Simulation summary

## orthorhombic SrCuO$_2$, Y substituting for Sr, on 1 of 8 sublattice sites
N12 results
remark: doubtful: it includes the strain energy of another functional's geometry
energy of substitution: -1.75 eV

## Pb$_4$GeTe$_5$ [I4], (110) face, film 14.2 angstroms in thickness
DFT-PBEsol results
specific surface energy: 0.31 J/m²

## Mo4Cr [I4/m], (110) surface, 4.9 Å film
hybrid DFT (HSE06) results
remark: doubtful: it includes the strain energy of another functional's geometry
specific surface energy: 3.55 J/m²

## BaSn$_3$O$_4$ [P$\bar{6}$2c], Sr substituting for Ba, 25% Sr-doped
hybrid DFT (HSE06) results
cell parameter a: 7.662 angstrom
lattice constant c: 6.054 angstrom
average distance from the dopant site to its 8 nearest neighbors: 2.807 angstrom
ΔV$_{atom}$/V$_{atom}$: -1.544 %

## Pt5PbP [P4/mmm]
PET-OMat-S (machine-learned potential) results
volume per atom: 16.8 A^3/atom

## 2H-WTe$_2$, I substituting for Te, on 1 of 16 sublattice sites
rev-vdW-DF2 results
energy of substitution: 0.83 eV

## Ba$_2$Cd$_2$Se$_3$SO$_{16}$ [P1]
MACE-MPA-0 (machine-learned potential) results
formation enthalpy: -1.56 eV per atom

## Ta$_2$IrAl$_3$ [P6$_3$/mmc], neutral Ir-on-Ta antisite defect, periodic cell with 36 atoms
DFT (r2SCAN) results
mean outward NN displacement Δr around the defect: -0.004 angstrom
maximum host-atom displacement: 0.054 angstrom

## ZnGeTe [P3m1]
DFT-PBEsol results
electronic density of states near the Fermi level (within about 0.4 eV): 0.382 states/eV per atom

## Ru$_3$CoAl$_4$ [I4/mmm]
DFT-PBEsol results
volume per atom: 12.7 A^3/atom

## NbCo$_2$ [P6$_3$/mmc], (10$\bar{1}$0) face, film 4.1 angstroms in thickness
hybrid DFT (HSE06) results
computed bandgap energy: 0.00 eV
experimental value: bulk NbCo2 (MgCu2 type, Fd-3m): band gap 0 eV (a metal, no gap)

## ordered Hg$_{0.2}$Zn$_{0.8}$Se$_{0.2}$Te$_{0.8}$ [Cm]
r2SCAN+rVV10 results
computed bandgap energy: 0.93 eV

## PtPd$_5$Ag$_4$ [P4/mmm]
DFT-PBEsol results
elastic stiffness coefficient c$_{44}$: 76.39 GPa
isotropic Poisson ratio (VRH): 0.363
aggregate compressional wave velocity V$_P$: 4.377 km/s
v$_t$ (polycrystal): 2.032 km/s
elastic Debye temperature θ$_D$: 274.1 K

## ZrNb$_2$VN$_4$ [Imm2]
PBEsol+DMFT results
largest long-lived d-shell local moment in the paramagnetic state: 0.518 Bohr magnetons
maximum instantaneous local moment of a d shell: 1.773 Bohr magnetons
QP mass enhancement: 1.401

## ordered Ta$_{1.75}$Nb$_{0.25}$N [P3m1], O substituting for N (site 4 of 4), on 1 of 16 sublattice sites
HISS results
electronic density of states near the Fermi level (within about 0.4 eV): 0.340 states/eV per atom

## fergusonite YNbO$_4$, Si substituting for Nb, on 1 of 4 sublattice sites
DFT (r2SCAN) results
net spin magnetic moment per cell: 1 Bohr magnetons
maximum site-projected spin moment: 0.161 Bohr magnetons

## Co5Cu [P-6m2]
hybrid DFT (HSE06) results
remark: doubtful: it includes the strain energy of another functional's geometry
formation enthalpy: 0.03 eV per atom

## Si [C2/m], neutral O in an interstitial position, periodic cell with 54 atoms
DFT (r2SCAN) results
maximum host-atom displacement: 0.280 angstrom

## Zr$_8$C$_3$N$_5$ [Cm], neutral vacancy on the C sublattice (site 3 of 3), 48-atom cell, chemical potentials of the pure elements
DFT (r2SCAN) results
defect formation energy: 1.73 eV

## Mg$_8$YAg$_4$ [C2/m]
DFT-PBEsol results
electronic density of states near the Fermi level (within about 0.4 eV): 0.494 states/eV per atom

## rhombohedral Bi$_2$Se$_3$ [R$\bar{3}$m], Na substituting for Bi, on 1 of 14 sublattice sites
hybrid DFT (HSE06) results
computed largest spacing between adjacent energy levels near the Fermi level: 0.927 eV
computed gap between the highest occupied and lowest unoccupied levels: 0.000 eV
experimental value: undoped Bi2Se3 (tetradymite, R-3m): band gap 0.27 eV (298 K)

## Na$_3$VO$_3$S [R3c], Si substituting for vanadium, on 1 of 4 sublattice sites
hybrid DFT (HSE06) results
computed largest spacing between adjacent energy levels near the Fermi level: 3.506 eV
computed gap between the highest occupied and lowest unoccupied levels: 0.760 eV
net spin magnetic moment per cell: 1 Bohr magnetons
maximum site-projected spin moment: 0.386 Bohr magnetons

## hexagonal CsVCl$_3$, (10$\bar{1}$0) face, film 12.4 angstroms in thickness
HISS results
remark: not the ground state
maximum site-projected spin moment: 2.658 Bohr magnetons

## CrCo$_2$Zn$_2$ [I4/mmm], neutral vacancy on the Cr sublattice, 25-atom cell, chemical potentials of the pure elements
r2SCAN+rVV10 results
defect formation energy: 2.33 eV

## TiRuFeGe [F$\bar{4}$3m], neutral vacancy on the Ti sublattice, periodic cell with 32 atoms
DFT (r2SCAN) results
remark: doubtful
mean outward NN displacement Δr around the defect: -0.058 angstrom
maximum host-atom displacement: 0.123 angstrom

## BiSb$_2$Te$_4$ [R$\bar{3}$m], neutral vacancy on the Bi sublattice, periodic cell with 28 atoms
DFT (r2SCAN) results
electronic density of states near the Fermi level (within about 0.4 eV): 0.229 states/eV per atom

## Fr$_2$AgBiI$_6$ [Fm$\bar{3}$m], Ge substituting for Bi, on 1 of 4 sublattice sites
DFT (r2SCAN) results
cell parameter a: 12.07 angstrom
average distance from the dopant site to its 6 nearest neighbors: 2.962 angstrom
ΔV$_{atom}$/V$_{atom}$: -2.466 %

## Ca$_4$Se$_3$ [R$\bar{3}$m], (10$\bar{1}$1) face, film 3.5 angstroms in thickness
DFT (r2SCAN) results
remark: doubtful
electronic density of states near the Fermi level (within about 0.2 eV): 0.467 states/eV per atom

## ordered Hg$_{0.5}$Zn$_{0.5}$Se$_{0.5}$Te$_{0.5}$ [Pmn2$_1$], (100) face, film 4.3 angstroms in thickness
hybrid DFT (HSE06) results
computed bandgap energy: 2.60 eV

## MgPd$_2$In [P4/mmm]
hybrid DFT (HSE06) results
remark: doubtful: it includes the strain energy of another functional's geometry
alloy formation enthalpy from the Pm$\bar{3}$m parent compounds Pd$_3$In and Mg$_3$In: -403.5 meV/atom

## Ta$_2$W [Cmcm]
DFT (r2SCAN) results
cell parameter a: 3.247 angstrom
unit-cell parameter b: 13.72 angstrom
lattice constant c: 4.637 angstrom
mass density: 17.55 g cm⁻³
average nearest-neighbor distance: 2.750 angstrom
smallest interatomic separation: 2.737 angstrom

## Mn$_2$Fe$_5$Co [R3m], (11$\bar{2}$0) face, film 6.0 angstroms in thickness
DFT (r2SCAN) results
remark: doubtful
vacuum work function: 3.72 eV